{"formula": "wurtzite-stannite CZGS", "case": "Li dopant on a Zn site, at the chemical potential limit most favorable to the defect", "xc": "r2SCAN with HSE06 band edges", "formation energy with the Fermi level at midgap [eV]": 0.01}
{"formula": "Ca2NF", "sg": "Fd-3m", "case": "interstitial N", "xc": "r2SCAN with HSE06 band edges", "number of singly occupied orbitals in the 0 charge state": 1, "number of singly occupied orbitals in the -1 charge state": 0.00, "number of singly occupied orbitals in the -2 charge state": 1, "number of singly occupied orbitals in the -3 charge state": 0.00}
{"formula": "CdIn4As4S", "sg": "R3m", "case": "(01-120) slab, top layer CdIn4As4S, then CdIn4As4S, from the bulk band edges", "xc": "r2SCAN+rVV10", "E_vac − E_CBM [eV]": 4.96}
{"formula": "ordered Hf0.5Zr0.5O2", "sg": "Pc", "case": "Al dopant on a Zr site complexed with a Sr dopant on a Hf site, ordered alloy", "xc": "r2SCAN", "remark": "the host may rearrange around Al_Zr–Sr_Hf(0)", "binding energy of the complex ((Al_Zr–Sr_Hf)^× formed from Al_Zr^× + Sr_Hf^×, positive = bound) [eV]": 1.45}